DFT results

Crystal, Symmetry, Case, Theory, Volume [Å³/atom]
Co2Pt5NiSi8, Cm, -, GGA-PBEsol, 14
TiCo2Mn, Fm-3m, -, DFT-LDA, 11
Ti4S7Te, Pm, (001) in-plane biaxial strain of -1%, PBE+D3(BJ), 19
Na2LiF3, P-3m1, -, PBEsol+D3(BJ), 11